Simulation summary

At the r2SCAN+rVV10 level, Sr$_2$GaSbO$_6$ (space group No. 87) shows a mean atomic volume of 12.1 Å³ per atom.

According to r2SCAN meta-GGA, NiPd3AuCdAl3 (space group Amm2) has a ρ of 9.66 g cm⁻³, an E$_{compound}$ − E$_{competing}$ phases of 9 meV atom⁻¹, a crystal binding energy relative to isolated atoms of 4.26 eV atom⁻¹ and a DOS at E$_F$ of 0.35 per eV per atom.

According to r2SCAN+U, CuVO$_2$ (space group No. 12) has a K$_0$ of 160 GPa.

At the r2SCAN meta-GGA level, La6Sn2C (space group Fm-3m) shows a calculated band gap E$_g$ of 0.00 eV.

At the r2SCAN meta-GGA level, a (0001)-oriented surface of Pd$_3$Au$_3$Zn$_2$Ga$_2$Al$_2$ (space group No. 164) shows a surface energy γ of 0.89 J/m2.

At the r2SCAN meta-GGA level, the (120) surface of MgCdS2 (space group Pna21) shows a surface energy γ of 0.52 J/m2.

According to r2SCAN+rVV10, LiInP2Se6 (space group P-31c) has a ρ of 4.55 g cm⁻³, an E$_{compound}$ − E$_{competing}$ phases of -30 meV atom⁻¹ and a crystal binding energy relative to isolated atoms of 3.29 eV atom⁻¹.

At the r2SCAN+rVV10 level, ThBi$_2$ (space group No. 129) shows a calculated band gap E$_g$ of 0.00 eV.

At the r2SCAN meta-GGA level, Ba$_3$Ru$_2$O$_9$ (space group No. 167) shows a max. atomic moment of 0.94 μ_B, a magnetic polarization J of 0.23 T, a magnitude of the spin polarization at the Fermi level of 100 % and an energy gain of the FM state over the most stable alternative spin configuration of 9 meV per magnetic atom.

At the r2SCAN meta-GGA level, a (01$\bar{1}$8)-oriented surface of TiTa$_4$N$_3$ (space group No. 166) shows a work function Φ of 3.60 eV.

At the r2SCAN meta-GGA level, Y2RuCu (space group Fm-3m) shows a K$_0$ of 98 GPa.

At the r2SCAN meta-GGA level, SrMo2O4(AsO4)2 (space group P21/c) shows a ΔH$_f$ of -1.98 eV atom⁻¹.